formula	symmetry	functional	surface energy γ [J m-2]	ionisation potential (IP) of the facet [eV]
CuSrO2	No. 63	vdW-DF-cx, for its lowest face	0.80	4.01